tetragonal CaZn2AlSi (100) (I-4m2), 10.0 Å film by TASK => vacuum work function 3.6 eV
trigonal Zr3Se2Te4 (P-3m1), neutral vacancy on the zirconium sublattice (next to 6 Se), 36-atom cell by HSE06+D3(BJ) => electronic density of states near the Fermi level (within about 0.4 eV) 0.319 states/eV per atom
monoclinic Cd2Al8Sb2AsP5Se2 (Pm) by PET-OMAD-S (machine-learned potential) => vt (polycrystal) 2.838 km/s, Debye temperature derived from elastic moduli 329.5 K
Ta2Nb2Ru (I4/mmm), (001) surface, 16.3 Å film by PET-MAD-S 1.6 (machine-learned potential) => E_surf 2.7 J m⁻²